{"compound": "gas-phase reaction Co(iPr-amd)2 → Co(iPr-amd)(CH3) + CH3CH(CH3)NC(CH3)NCHCH3", "system": "iPr-amd: N,N'-diisopropylacetamidinate", "method": "PBE0-D3(BJ)", "absolute value of the TS imaginary frequency [1/cm]": 322, "d(C–C) at the saddle point for the bond being cleaved [Å]": 2.127, "stretched Co-N bond length in the TS geometry (bond breaking) [Å]": 2.413, "Co···C distance in the TS geometry (bond making) [Å]": 2.105}
{"compound": "diamond cubic Si", "system": "point defect Ge_Si, Δμi = 0 for all elements, relative to the elemental phases", "method": "r²SCAN with HSE06 band edges", "remark": "not checked against measurements", "defect formation energy with EF halfway between the VBM and CBM [eV]": 0.04, "ground-state defect charge for EF − EV = Eg/2 [e]": 0.00}
{"compound": "model of the native oxide film on cobalt, wurtzite CoO(0001) with bridging OH at a surface density of 5.7 nm⁻²", "system": "reaction [C4H9S]* + MoCl5 → Cl* + [C4H9S]MoCl4 at a full inhibitor layer of butanethiol (bound by BuSH + OH* → C4H9S* + H2O; 5.7 per nm²), less one molecule per cell,, at a gas pressure of 10 Pa, in a 1.40 nm² simulation cell", "method": "transition-state theory on rev-vdW-DF2//r²SCAN+rVV10", "remark": "not checked against measurements; from a constrained structure, not a true saddle; in the adsorbed product the ligand only bridges to the surface; its electronic state is in doubt; other bonds change too; the adsorbed precursor is ionized, so this holds only at about one per cell; the top may be a constrained point on the way into the layer; this method nearly closes the oxide's gap; with estimated vibrations", "log10 of the net rate per site in s⁻¹ at 250 °C, for this reaction in the absence of competing ones": -6.0, "log10 of the net rate per site in s⁻¹ at 400 °C, for this reaction in the absence of competing ones": -4.8, "log10 of the net rate per site in s⁻¹ at 550 °C, for this reaction in the absence of competing ones": -3.9}
{"compound": "GaSb", "space_group": "F-43m", "system": "calcium on a gallium site at an antiphase domain boundary lying on (110), net charge -1 e", "method": "PBEsol on rescaled r²SCAN geometries (VASP)", "remark": "not checked against measurements; at some site the defect moved away as it relaxed", "segregation energy at the site closest to the fault plane (negative = bound) [eV]": 0.187, "segregation energy at the lowest-energy site near the fault (negative = bound) [eV]": -0.064}